{"compound": "the reaction cyclo[CCHCHCHCH]* → cyclo[CCCHCHCH]* + H* on Si-terminated ZrSi2(021) (axes c < a < b)", "method": "RPBE//rev-vdW-DF2", "remark": "not checked against measurements", "reaction energy (each species adsorbed separately) [eV]": -0.27}